Computed values

Compound  Space group  Theory  Remark  Energy of mixing from Zr2Co and Zr2Ni in the I4/mcm structure [meV/atom]
intermetallic Zr4CoNi  I422  WC  doubtful: it includes the strain energy of another functional's geometry  0.425